First-principles data

Within optB88-vdW, ZrSe2 (zirconium diselenide) [P4_2/nmc, tetragonal] is found to have a relative total energy (P21/c phase taken as zero) of 172.4 meV/atom.
Within GGA-PBEsol, a sheet of TiF3 (-2% biaxial strain in its plane) (remark: doubtful: a reported test of magnetic order or of stability may not show what is said of it) is found to have a net magnetic moment μ of 0.25 Bohr magnetons per atom.
Within GFN1-xTB (tight binding), As2InB3N6 [P3m1, trigonal] (under 8 GPa) is found to have a V/N of 10.7 Å3/atom.
SrFePt [Imma, orthorhombic] (+2.4% uniaxial strain parallel to [100]) was studied in PET-OMat-S (machine-learned potential), where its total energy per atom referenced to zero strain equals 3.666 meV/atom and its tension-positive uniaxial stress equals 2.370 GPa.